Simulation summary

When a zero-bias junction of FE HfO2(001) (Pca2_1) with Ti-terminated TiN(111) on both sides (8 cation planes thick, rock-salt TiN strained to fit the film, abrupt single-domain model, polarization counted from cubic fluorite, with 1 O added for each outermost cation at its top interface, polarized toward the top interface, planes counted from the interface that the polarization points away from) is calculated with r²SCAN+rVV10 (remark: not checked against measurements), the density of states at the Fermi level in cation plane 7 is 0.0091 per eV per cation and the density of states at the Fermi level in cation plane 8 is 0.067 per eV per cation. We ran r²SCAN+rVV10 on a shorted capacitor of wurtzite Ga0.67Sc0.33N (0001) between Ir-ended IrAl(001) electrodes (8 cation planes thick, ordered alloy with zigzag chains of the rarer cation, CsCl-type IrAl strained to fit the film, abrupt single-domain model, planes counted from the interface that the polarization points away from) (remark: not checked against measurements) and found that its density of states at the Fermi level in cation plane 7 is 0.021 per eV per cation and its density of states at the Fermi level in cation plane 8 is 0.066 per eV per cation.